Computed values

Crystal	Symmetry	Functional	Remark	Energy of mixing from Sn and Pb in the I41/amd structure [meV/atom]
PbSn	I-4m2	RPA@r2SCAN	-	33.44
Pb3Sn	I-42d	PET-MAD-S 1.6 (machine-learned potential)	doubtful: the cell and its end members may not have kept one structure	3.260
PbSn3	I-42d	DFT-HSE06	-	5.485